Calculated properties

Crystal  Space group  System  Method  Remark  Result
Bi2S3Sb2Te3(010) surface  No. 8  6.2 Å film  GGA-PBEsol  doubtful: the cell's symmetry or starting geometry may have kept it from a lower structure  E_vac − E_CBM 4.6 eV
Ge4SiSn  No. 156  -  GGA-PBE  -  theoretical energy band gap 0.0 eV